Computed values

Task: estimate the MACE-MPA-0 (machine-learned potential) result for K4Na4O2I3Cl (Amm2).
Answer: highest zone-centre vibration of the computed cell 410.0 cm⁻¹

Q: What does DFT-PBE give for a Ti3Te4(001) slab (C2/m) (6.2 Å thick film)?
A: The surface energy is 0.6 J/m².

Task: estimate the DFT-PBEsol result for a NbPSe(001) slab (Immm) (12.4 Å thick film).
Answer: mean distance to the nearest neighbour 2.507 Å, distance between the film's outermost nuclei 11.12 Å and shortest distance between two atoms 2.313 Å

Task: estimate the DFT-PBE result for a (100) film of TaWO4 (film thickness ca. 10 Å, Miller indices {110} referred to the underlying tetragonal lattice).
Answer: work function 4.2 eV

Q: What does DFT-PBEsol give for an InAlAsSb(11-20) slab (R3m) (6.5 Å thick film)?
A: The mean distance to the nearest neighbour is 2.574 Å, the distance between the film's outermost nuclei is 5.188 Å and the shortest distance between two atoms is 2.464 Å.

Q: What does DFT-r2SCAN give for AlSb (aluminum antimonide) (remark: doubtful: it includes the strain energy of another functional's geometry)?
A: The formation energy is -0.3 eV per atom.
In experiments on it, the formation enthalpy is -12.44 kcal/mol, or -0.2697 eV/atom (sphalerite, 298 K, extrapolated from 800 K with constant ΔCp, solid-electrolyte emf).

Q: What does DFT-r2SCAN give for Pb2HfZrO6 (Imm2)?
A: The mean electron effective mass is 0.35 electron masses.

Task: estimate the PW91 result for a (101)-oriented surface of CuO (copper(II) oxide) (P42/mmc) (7.7 Å thick film) (remark: doubtful: it includes the strain energy of another functional's geometry).
Answer: surface energy 0.8 J/m²

Q: What does DFT-r2SCAN give for the point defect Ge_As in Sr3As2O8 (R-3m) (1 in every 4 substituted)?
A: The calculated widest gap near the Fermi level is 4.758 eV and the calculated gap between filled and empty levels is 0.000 eV.

Task: estimate the DFT-PBEsol result for the point defect V_Cd^0 in CdAl4 (R-3m) (35-site supercell).
Answer: mean outward shift of the defect site's first shell of neighbours -0.072 Å and largest shift of a host atom 0.086 Å

Q: What does optB88-vdW give for a sheet of Ga2TeSe (P3m1) (layer count 4) (remark: doubtful)?
A: The ionization potential is 5.6 eV.

Q: What does WC give for LuScPCl (R3m) (remark: doubtful: it includes the strain energy of another functional's geometry)?
A: The formation energy is -1.5 eV per atom.